Computed values

- single F-for-O substitution in an amorphous InGaZnO4 model obtained by cooling at 3 K ps⁻¹, Fermi energy set to the CBM, with respect to ½F2 and ½O2: DD-PBE0 (remark: a learned potential made the glass; not checked against measurements; some sites trap no further electrons; some of its traps are shallow in r2SCAN, and may ionise in a larger cell) SD of E_form over sites (charge state -1) 0.58 eV
- step N2H4* + Cl* → NH2NH* + HCl* on Ru(0001) with a preadsorbed Cl coverage of 6.9 nm⁻², 1.02 nm² of surface per periodic cell: RPBE//rev-vdW-DF2 (remark: an adsorbed state may be short-lived; the barrier may be too high, as the path starts above the reactants' lowest state) E_TS − E(separately adsorbed products) 0.56 eV